Calculations on BiMg2InN4 [Pmn21] with hybrid DFT (HSE06) yield a HSE06 BTE lattice thermal conductivity κL in the best-conducting direction at 300 K of 58.66 W/m·K.

Calculations on theta-Al2O3 with hybrid DFT (HSE06) yield a HSE06 BTE lattice thermal conductivity κL in the best-conducting direction at 300 K of 48.76 W/m·K.

Calculations on alumotantite (AlTaO4) with hybrid DFT (HSE06) yield a HSE06 BTE lattice thermal conductivity κL in the best-conducting direction at 300 K of 13.85 W/m·K.

With hybrid DFT (HSE06), we obtain for Mg2InAsN4 [Pmn2_1, No. 31] a HSE06 BTE lattice thermal conductivity κL in the best-conducting direction at 300 K of 43.20 W/m·K.

Calculations on the bismuth scandium oxide BiScO4 [P2/c, No. 13] (temperature: 300) with hybrid DFT (HSE06) yield a HSE06 BTE lattice thermal conductivity κL in the best-conducting direction at 300 K of 12.94 W/m·K, an isotopically pure mean κL at 300 K (HSE06, BTE) of 11.74 W/m·K, a relative weight of the four-phonon channel in the scattering of phonons that carry heat, from HSE06-based Boltzmann transport at 300 K of 2.6 %, a phonon mean free path at 50% cumulative lattice thermal conductivity at 300 K (BTE, HSE06) of 79.9 nm, a κL along a at 300 K (HSE06, BTE) of 11.90 W/m·K and a κL along b at 300 K (BTE, HSE06) of 10.40 W/m·K.

Calculations on CuAu-type InGaAs2 with hybrid DFT (HSE06) yield a HSE06 BTE lattice thermal conductivity κL in the best-conducting direction at 300 K of 23.39 W/m·K.

With hybrid DFT (HSE06), we obtain for the bismuth cadmium oxide BiCdO3 [R3, No. 146] (temperature: 300) a HSE06 BTE lattice thermal conductivity κL in the best-conducting direction at 300 K of 2.58 W/m·K, an isotopically pure mean κL at 300 K (HSE06, BTE) of 2.34 W/m·K, a relative weight of the four-phonon channel in the scattering of phonons that carry heat, from HSE06-based Boltzmann transport at 300 K of 9.0 %, a phonon mean free path at 50% cumulative lattice thermal conductivity at 300 K (BTE, HSE06) of 30.1 nm, a κL along a at 300 K (HSE06, BTE) of 2.58 W/m·K and a κL along b at 300 K (BTE, HSE06) of 2.58 W/m·K.

With hybrid DFT (HSE06), we obtain for BaHfN2 [P4/nmm] a HSE06 BTE lattice thermal conductivity κL in the best-conducting direction at 300 K of 7.16 W/m·K and an increase in lattice thermal conductivity on isotopic purification at 300 K (HSE06) of 0.41 %.

Calculations on Cd2Si2AsP3 [C2, No. 5] with hybrid DFT (HSE06) yield a HSE06 BTE lattice thermal conductivity κL in the best-conducting direction at 300 K of 11.25 W/m·K.

With hybrid DFT (HSE06), we obtain for the zinc beryllium sulfide Zn4BeS5 [I-4, No. 82] (temperature: 300) a HSE06 BTE lattice thermal conductivity κL in the best-conducting direction at 300 K of 18.09 W/m·K, an isotopically pure mean κL at 300 K (HSE06, BTE) of 18.78 W/m·K, a relative weight of the four-phonon channel in the scattering of phonons that carry heat, from HSE06-based Boltzmann transport at 300 K of 8.0 %, a phonon mean free path at 50% cumulative lattice thermal conductivity at 300 K (BTE, HSE06) of 319.8 nm, a κL along a at 300 K (HSE06, BTE) of 18.09 W/m·K and a κL along b at 300 K (BTE, HSE06) of 18.09 W/m·K.

With hybrid DFT (HSE06), we obtain for Al2GeTe [I-42d] a HSE06 BTE lattice thermal conductivity κL in the best-conducting direction at 300 K of 23.00 W/m·K.

Calculations on the scandium aluminum nitride ScAl3N4 [Pmn2_1, No. 31] (temperature: 300) with hybrid DFT (HSE06) yield a HSE06 BTE lattice thermal conductivity κL in the best-conducting direction at 300 K of 68.19 W/m·K, an isotopically pure mean κL at 300 K (HSE06, BTE) of 62.09 W/m·K, a relative weight of the four-phonon channel in the scattering of phonons that carry heat, from HSE06-based Boltzmann transport at 300 K of 2.0 %, a phonon mean free path at 50% cumulative lattice thermal conductivity at 300 K (BTE, HSE06) of 173.6 nm, a κL along a at 300 K (HSE06, BTE) of 64.49 W/m·K and a κL along b at 300 K (BTE, HSE06) of 53.23 W/m·K.

With hybrid DFT (HSE06), we obtain for AgZnGaTe3 [C2221] (temperature: 300) a HSE06 BTE lattice thermal conductivity κL in the best-conducting direction at 300 K of 3.48 W/m·K, an isotopically pure mean κL at 300 K (HSE06, BTE) of 3.22 W/m·K, a relative weight of the four-phonon channel in the scattering of phonons that carry heat, from HSE06-based Boltzmann transport at 300 K of 17.3 %, a phonon mean free path at 50% cumulative lattice thermal conductivity at 300 K (BTE, HSE06) of 148.4 nm, a κL along a at 300 K (HSE06, BTE) of 3.20 W/m·K and a κL along b at 300 K (BTE, HSE06) of 2.91 W/m·K.

Calculations on the barium zinc oxide Ba2ZnO3 [C2/c, No. 15] with hybrid DFT (HSE06) yield a HSE06 BTE lattice thermal conductivity κL in the best-conducting direction at 300 K of 1.80 W/m·K.

With hybrid DFT (HSE06), we obtain for Be2PN3 [Cmc21] a HSE06 BTE lattice thermal conductivity κL in the best-conducting direction at 300 K of 143.78 W/m·K.

Calculations on Ca2V3O8 [C2/m] (temperature: 300) with hybrid DFT (HSE06) (remark: without scattering by spins, k-mesh untested) yield a HSE06 BTE lattice thermal conductivity κL in the best-conducting direction at 300 K of 5.72 W/m·K, an isotopically pure mean κL at 300 K (HSE06, BTE) of 5.14 W/m·K, a κL along a at 300 K (HSE06, BTE) of 4.96 W/m·K, a κL along b at 300 K (BTE, HSE06) of 4.73 W/m·K and a phonon thermal conductivity along c at 300 K from Boltzmann transport calculations with the HSE06 hybrid functional of 5.70 W/m·K.

With hybrid DFT (HSE06), we obtain for YZnPO [R-3m, No. 166] (temperature: 300) a HSE06 BTE lattice thermal conductivity κL in the best-conducting direction at 300 K of 8.68 W/m·K, an isotopically pure mean κL at 300 K (HSE06, BTE) of 7.92 W/m·K, a relative weight of the four-phonon channel in the scattering of phonons that carry heat, from HSE06-based Boltzmann transport at 300 K of 6.4 %, a phonon mean free path at 50% cumulative lattice thermal conductivity at 300 K (BTE, HSE06) of 58.2 nm, a κL along a at 300 K (HSE06, BTE) of 8.68 W/m·K and a κL along b at 300 K (BTE, HSE06) of 8.68 W/m·K.

Calculations on the strontium cadmium chloride SrCdCl4 [I4_1/a, No. 88] (temperature: 300) with hybrid DFT (HSE06) yield a HSE06 BTE lattice thermal conductivity κL in the best-conducting direction at 300 K of 0.83 W/m·K, an isotopically pure mean κL at 300 K (HSE06, BTE) of 0.80 W/m·K, a relative weight of the four-phonon channel in the scattering of phonons that carry heat, from HSE06-based Boltzmann transport at 300 K of 16.4 %, a phonon mean free path at 50% cumulative lattice thermal conductivity at 300 K (BTE, HSE06) of 8.7 nm, a κL along a at 300 K (HSE06, BTE) of 0.83 W/m·K and a κL along b at 300 K (BTE, HSE06) of 0.83 W/m·K.

With hybrid DFT (HSE06), we obtain for the zinc indium aluminum telluride ZnInAlTe4 [I-4, No. 82] (temperature: 300) a HSE06 BTE lattice thermal conductivity κL in the best-conducting direction at 300 K of 5.51 W/m·K, an isotopically pure mean κL at 300 K (HSE06, BTE) of 4.91 W/m·K, a relative weight of the four-phonon channel in the scattering of phonons that carry heat, from HSE06-based Boltzmann transport at 300 K of 9.6 %, a phonon mean free path at 50% cumulative lattice thermal conductivity at 300 K (BTE, HSE06) of 113.4 nm, a κL along a at 300 K (HSE06, BTE) of 4.49 W/m·K and a κL along b at 300 K (BTE, HSE06) of 4.49 W/m·K.

With HSE06+D3, we obtain for CaSe3O8 [C2/c, No. 15] (temperature: 300) a HSE06 BTE lattice thermal conductivity κL in the best-conducting direction at 300 K of 5.58 W/m·K, an isotopically pure mean κL at 300 K (HSE06, BTE) of 3.65 W/m·K, a relative weight of the four-phonon channel in the scattering of phonons that carry heat, from HSE06-based Boltzmann transport at 300 K of 4.9 %, a phonon mean free path at 50% cumulative lattice thermal conductivity at 300 K (BTE, HSE06) of 21.1 nm, a κL along a at 300 K (HSE06, BTE) of 2.76 W/m·K and a κL along b at 300 K (BTE, HSE06) of 2.79 W/m·K.

Calculations on the nickel manganese oxide Ni2Mn3O8 [C2/m, No. 12] (temperature: 300) with hybrid DFT (HSE06) (remark: without scattering by spins) yield a HSE06 BTE lattice thermal conductivity κL in the best-conducting direction at 300 K of 31.55 W/m·K, an isotopically pure mean κL at 300 K (HSE06, BTE) of 26.03 W/m·K, a κL along a at 300 K (HSE06, BTE) of 16.24 W/m·K, a κL along b at 300 K (BTE, HSE06) of 29.40 W/m·K and a phonon thermal conductivity along c at 300 K from Boltzmann transport calculations with the HSE06 hybrid functional of 30.91 W/m·K.

Calculations on SnPN3 [P2_1, No. 4] with hybrid DFT (HSE06) yield a HSE06 BTE lattice thermal conductivity κL in the best-conducting direction at 300 K of 15.71 W/m·K and an increase in lattice thermal conductivity on isotopic purification at 300 K (HSE06) of 1.8 %.

With hybrid DFT (HSE06), we obtain for YBO3 [Cmcm, No. 63] a HSE06 BTE lattice thermal conductivity κL in the best-conducting direction at 300 K of 9.23 W/m·K.

Calculations on the copper mercury aluminum telluride CuHg2AlTe4 [I-4, No. 82] (temperature: 300) with hybrid DFT (HSE06) yield a HSE06 BTE lattice thermal conductivity κL in the best-conducting direction at 300 K of 1.57 W/m·K, an isotopically pure mean κL at 300 K (HSE06, BTE) of 1.52 W/m·K, a relative weight of the four-phonon channel in the scattering of phonons that carry heat, from HSE06-based Boltzmann transport at 300 K of 23.5 %, a phonon mean free path at 50% cumulative lattice thermal conductivity at 300 K (BTE, HSE06) of 116.1 nm, a κL along a at 300 K (HSE06, BTE) of 1.49 W/m·K and a κL along b at 300 K (BTE, HSE06) of 1.49 W/m·K.

Calculations on B20 RuGe [P2_13, No. 198] with hybrid DFT (HSE06) yield a HSE06 BTE lattice thermal conductivity κL in the best-conducting direction at 300 K of 11.69 W/m·K.

Calculations on LiCuO [I4/mmm] (temperature: 300) with hybrid DFT (HSE06) yield a HSE06 BTE lattice thermal conductivity κL in the best-conducting direction at 300 K of 7.65 W/m·K, an isotopically pure mean κL at 300 K (HSE06, BTE) of 7.19 W/m·K, a relative weight of the four-phonon channel in the scattering of phonons that carry heat, from HSE06-based Boltzmann transport at 300 K of 10.7 %, a phonon mean free path at 50% cumulative lattice thermal conductivity at 300 K (BTE, HSE06) of 46.3 nm, a κL along a at 300 K (HSE06, BTE) of 7.65 W/m·K and a κL along b at 300 K (BTE, HSE06) of 7.65 W/m·K.

With hybrid DFT (HSE06), we obtain for K2HgSe2 [I4/mmm] a HSE06 BTE lattice thermal conductivity κL in the best-conducting direction at 300 K of 1.30 W/m·K.

Calculations on AlSiTe3 [P-31m, No. 162] (temperature: 300) with HSE06+D3 yield a HSE06 BTE lattice thermal conductivity κL in the best-conducting direction at 300 K of 7.34 W/m·K, an isotopically pure mean κL at 300 K (HSE06, BTE) of 5.72 W/m·K, a relative weight of the four-phonon channel in the scattering of phonons that carry heat, from HSE06-based Boltzmann transport at 300 K of 8.3 %, a phonon mean free path at 50% cumulative lattice thermal conductivity at 300 K (BTE, HSE06) of 43.6 nm, a κL along a at 300 K (HSE06, BTE) of 7.34 W/m·K and a κL along b at 300 K (BTE, HSE06) of 7.34 W/m·K.

With hybrid DFT (HSE06), we obtain for the mercury beryllium sulfide HgBeS2 [I-42d, No. 122] a HSE06 BTE lattice thermal conductivity κL in the best-conducting direction at 300 K of 2.89 W/m·K.

With hybrid DFT (HSE06), we obtain for In3GaSb4 [P-43m] (temperature: 300) (remark: k-mesh untested) a HSE06 BTE lattice thermal conductivity κL in the best-conducting direction at 300 K of 13.55 W/m·K, an isotopically pure mean κL at 300 K (HSE06, BTE) of 13.63 W/m·K, a κL along a at 300 K (HSE06, BTE) of 13.55 W/m·K, a κL along b at 300 K (BTE, HSE06) of 13.55 W/m·K and a phonon thermal conductivity along c at 300 K from Boltzmann transport calculations with the HSE06 hybrid functional of 13.55 W/m·K.

Calculations on the silver cadmium indium selenide AgCdInSe3 [Cm, No. 8] (temperature: 300) with hybrid DFT (HSE06) yield a HSE06 BTE lattice thermal conductivity κL in the best-conducting direction at 300 K of 2.08 W/m·K, an isotopically pure mean κL at 300 K (HSE06, BTE) of 1.95 W/m·K, a relative weight of the four-phonon channel in the scattering of phonons that carry heat, from HSE06-based Boltzmann transport at 300 K of 33.1 %, a phonon mean free path at 50% cumulative lattice thermal conductivity at 300 K (BTE, HSE06) of 89.4 nm, a κL along a at 300 K (HSE06, BTE) of 1.79 W/m·K and a κL along b at 300 K (BTE, HSE06) of 2.08 W/m·K.

Calculations on the yttrium copper sulfide Y5CuS4 [I4/m, No. 87] (temperature: 300) with hybrid DFT (HSE06) (remark: without scattering by electrons; metallic, and in good metals electrons carry most of the heat; the lattice part leaves out scattering by electrons, so may be too high) yield a HSE06 BTE lattice thermal conductivity κL in the best-conducting direction at 300 K of 24.89 W/m·K, an isotopically pure mean κL at 300 K (HSE06, BTE) of 23.21 W/m·K, a κL along a at 300 K (HSE06, BTE) of 21.92 W/m·K, a κL along b at 300 K (BTE, HSE06) of 21.92 W/m·K and a phonon thermal conductivity along c at 300 K from Boltzmann transport calculations with the HSE06 hybrid functional of 24.89 W/m·K.